Simulation summary

r²SCAN predicts that ScIrSb (space group Pnma) has a formation energy of -0.88 eV/atom.
r²SCAN+U+rVV10 predicts that ordered inverse spinel dilithium iron tetrachloride has an incompressibility of 35 GPa.
r²SCAN+U predicts that orthorhombic SmVO3 has a volumetric swelling on lithium uptake of 13.5 %, a V_avg for Li intercalation of -0.01 V, a ΔE vs. competing phases (Li-filled host) of 153 meV per atom, a lithium atoms accommodated per host formula unit of 1, an average binding energy per Li atom in the voids of -0.01 eV and a Li intercalation capacity of 105 mAh/g.
r²SCAN predicts that Nb2WMo (space group Fm-3m) has a mean atomic volume of 16.7 A^3/atom.
r²SCAN predicts that NiIrIn (space group C2/m) has a highest magnetic moment on any atom of 0.79 μ_B, a spontaneous magnetization of 0.15 T, a Fermi-level spin polarization magnitude of 34 % and an energy by which FM order is favored over the best competing order of 10 meV per magnetic atom.
LDA gives a (0001) slab of InHf3N2 (space group P63/mmc) a surface energy per unit area of 2.00 J m-2.
r²SCAN gives ScNbN2 (space group P63/mmc) (elements: metals) a formation energy E_f of the most favorable swap defect between two different elements of 2.14 eV.
r²SCAN gives HfP4O12 (space group Pbcn) a ρ of 3.39 g/cm3, an energy above the convex hull of competing phases of 23 meV per atom and an atomization energy per atom of 5.72 eV/atom.